formula; case; method; remark; result
α-cristobalite SiO2 (101) with silanol number α_OH = 4.9 nm⁻² (single silanols); "O atom (in a molecule with no bond to the surface; bonded to C; one of 6 alike) of intact adsorbed dicobalt hexacarbonyl tert-butylacetylene, at a coverage of 0.61/nm²"; r2SCAN ΔSCF on r2SCAN+rVV10 geometries; its lab check passed, but had no case like this; "O 1s BE (vs. E_vac of the adsorbate-free surface, one-point calibration to experiment) 539.13 eV; O 1s binding energy shift relative to the substrate peak 1.16 eV; O 1s BE shift from the substrate line (initial-state part only) 1.85 eV; O 1s final-state shift vs. the substrate line -0.69 eV"
hydroxylated monoclinic HfO2(-111), with 2.3 terminal OH and 2.3 bridging OH per nm²; "surface O atom (bonded to Hf, and to Si of the adsorbate; accepting an H bond from O; level with the adsorbate-free surface's top heavy atom) beside the adsorbed product of the step O-H* + SiH3(NSi2H6) → O-SiH3* + disilazane, coverage 0.76 per nm²"; HSE06 ΔSCF on r2SCAN+rVV10 geometries; "its lab check passed, but had no case like this; the product may have lower forms"; "O 1s BE (vs. E_vac of the adsorbate-free surface, one-point calibration to experiment) 535.33 eV; O 1s binding energy shift relative to the substrate peak 0.14 eV"